Computed values

Q: What does r²SCAN give for TiRu3 (Pm-3m)?
A: The cell volume per atom is 14.0 Å3/atom.

Task: estimate the r²SCAN result for Ga2F3 (C2/m) (at 4 GPa).
Answer: cell volume per atom 13.3 Å3/atom

Task: estimate the GGA-PBEsol result for CoRu2Au (P4/mmm).
Answer: cell volume per atom 13.4 Å3/atom

Task: estimate the PET-OMat-S (machine-learned potential) result for Fe4CoNi2 (Fmm2) (+1% biaxial strain in the (001) plane).
Answer: cell volume per atom 11.5 Å3/atom